First-principles data

rock salt AlN with B on 16.7% of the cation sites, stress-free, one quasi-random Al40B8N48 cell by DFT-PBEsol (remark: not checked against measurements) → a 4.050 Å
monoclinic Hf0.5Zr0.5O2, space group P21/c, doped with strontium (3.12% of cation sites) and containing 1.56% compensating oxygen vacancies, polar-phase (001) in-plane lattice, ε∥ = 0%, this phase in its lowest-energy epitaxial orientation, single quasirandom Zr16Hf15SrO63 supercell by r²SCAN+rVV10 → density 7.837 g/cm^3, effective phonon frequency of the polar modes 343 cm^-1